{"formula": "cubic GaSb (gallium(III) antimonide)", "sg": "#216", "case": "strained along the (100) plane normal, no lateral cell relaxation", "xc": "r2SCAN", "longitudinal elastic constant CL in the small-strain limit [GPa]": 85}
{"formula": "C", "sg": "Fd-3m", "case": "interstitial Li, neutral, 1 unpaired electron, 1e20 defects/cm³", "xc": "PBEsol (partly with r²SCAN force constants) + T-matrix and Boltzmann transport", "remark": "the same calculation in r2SCAN missed its lab check; leaves out scattering by the defect's spin or reorientation; from a small supercell, whose images affect the defect strongly", "average phonon-defect relaxation rate 1/τ at 4 THz, force-constant change only [ns⁻¹]": 0.16, "average phonon-defect relaxation rate 1/τ at 6 THz, force-constant change only [ns⁻¹]": 0.88, "average phonon-defect relaxation rate 1/τ at 8 THz, force-constant change only [ns⁻¹]": 3.3, "average phonon-defect relaxation rate 1/τ at 12 THz, force-constant change only [ns⁻¹]": 26, "average phonon-defect relaxation rate 1/τ at 16 THz, force-constant change only [ns⁻¹]": 81, "average phonon-defect relaxation rate 1/τ at 24 THz, force-constant change only [ns⁻¹]": 84}